| formula | system | functional | remark | result |
|---|---|---|---|---|
| hydroxylated monoclinic HfO2(-111), with 2.3 terminal OH and 2.3 bridging OH per nm² | surface O atom (bonded to H and Hf, and to Ti of the adsorbate; accepting an H bond from O; 0.1 Å above the adsorbate-free surface's top heavy atom) beside intact adsorbed Ti(OiPr)4, coverage 0.57 per nm² | r2SCAN+rVV10 | - | d_O-H 0.96 angstrom; d_O-Hf 2.08 angstrom; O(surface)-Ti(adsorbate) bond distance 2.20 angstrom; H-to-acceptor distance in the hydrogen bond received from oxygen 2.29 angstrom |
| bare bixbyite In2O3(111) | O atom (bonded to H and C, and to In of the surface; donating an H bond to O) of intact adsorbed MeOH, coverage 0.56 per nm² | r2SCAN+rVV10 | - | d_O-H 1.00 angstrom; d_O-C 1.44 angstrom; d(O–In_surf) 2.33 angstrom; H···acceptor distance of the hydrogen bond donated to O 1.76 angstrom; Δz above the uppermost heavy atom of the adsorbate-free surface 1.1 angstrom |
| silanol-terminated SiO2 (α-cristobalite, (101) face) with 4.9 single ≡Si–OH sites per nm² | surface O atom (bonded to H and Si, and to Mo of the adsorbate; donating an H bond to O; 0.3 Å below the adsorbate-free surface's top heavy atom) beside intact adsorbed MoCl5, adsorbed at a surface density of 0.61 × 10¹⁴ per cm² | r2SCAN+rVV10 | - | d_O-H 0.98 angstrom; d_O-Si 1.68 angstrom; O(surface)-Mo(adsorbate) bond distance 2.28 angstrom; H···acceptor distance of the hydrogen bond donated to O 2.13 angstrom |
| a-Al2O3 (7.2 OH/nm²) | surface O atom (bonded to H and 2 Al; donating an H bond to O; 3.4 Å below the adsorbate-free surface's top heavy atom) beside intact adsorbed Ta(NMe2)5, adsorbed at a surface density of 0.45 × 10¹⁴ per cm² | r2SCAN+rVV10 | one small patch, and a learned potential made the glass; the surface is metastable, as it has a lower form; partly dissociated, with a bond stretched by over 18%; at best metastable, as a reacted form is lower; a bond of the surface opens | d_O-H 1.00 angstrom; d_O-Al 1.77 angstrom; H···acceptor distance of the hydrogen bond donated to O 1.57 angstrom |